Computed values

At the BEEF-vdW level, a neutral missing nickel atom (v_Ni) (site 2 of 2) in FePdNi₆ [No. 187] (24-atom cell, from the pure elements) (remark: doubtful: it includes the strain energy of another functional's geometry) shows a formation energy of 1.01 eV.

At the DFT (r2SCAN) level, a neutral titanium-on-hafnium antisite (Ti_Hf) in Hf₂TiGeO₈ [No. 10] (24-atom cell, from the pure elements) shows a formation energy of 1.22 eV.

According to rMS-RPBEl, a neutral missing yttrium atom (v_Y) (next to 4 Cu and 4 Pd) in Y₃PdCu₂ [No. 123] (24-atom cell, from the pure elements) (remark: doubtful: it includes the strain energy of another functional's geometry) has a formation energy of 2.25 eV.

At the DFT (r2SCAN) level, a neutral missing iron atom (v_Fe) in FeRh₂Al₃ [No. 123] (24-atom cell, from the pure elements) shows a formation energy of 0.66 eV.

At the PET-OMat-S (machine-learned potential) level, a neutral Cu interstitial in NbMo3SSe7 [P3m1] (36-atom cell, from the pure elements) (remark: doubtful: it includes the strain energy of another functional's geometry) shows a formation energy of 0.50 eV.

According to DFT (PBEsol), a neutral Xe interstitial in Y5Ge3 [P63/mcm] (32-atom cell, Ge-rich) has a formation energy of 3.39 eV.

At the MACE-MPA-0 (machine-learned potential) level, a neutral missing hafnium atom (v_Hf) (next to 4 C and 2 N) in Hf₈C₅N₃ [No. 166] (32-atom cell, from the pure elements) shows a formation energy of 6.10 eV.

At the r²SCAN+rVV10 level, a neutral potassium-on-strontium antisite (K_Sr) in KSrBrI₂ [No. 63] (30-atom cell, from the pure elements) (remark: doubtful: it includes the strain energy of another functional's geometry) shows a formation energy of 3.59 eV.

According to MACE-MPA-0 (machine-learned potential), a neutral interstitial copper atom (Cuᵢ) in Zn₂Cr₃AlSe₈ [No. 166] (28-atom cell, from the pure elements) has a formation energy of 0.90 eV.

According to hybrid DFT (HSE06), a neutral missing sulfur atom (v_S) in AgIn₃As₂S₂ [No. 115] (32-atom cell, from the pure elements) (remark: doubtful: it includes the strain energy of another functional's geometry) has a formation energy of 2.53 eV.

According to DFT (r2SCAN), a neutral calcium-on-tin antisite (Ca_Sn) in Ca₂Pd₄InSn [No. 164] (32-atom cell, from the pure elements) has a formation energy of 0.71 eV.

At the PBEsol+D3 level, a neutral missing aluminum atom (v_Al) (next to 4 As) in ordered Ga₀.₂₅Al₀.₇₅P₀.₂₅As₀.₇₅ [No. 156] (32-atom cell, from the pure elements) (remark: doubtful: it includes the strain energy of another functional's geometry) shows a formation energy of 3.81 eV.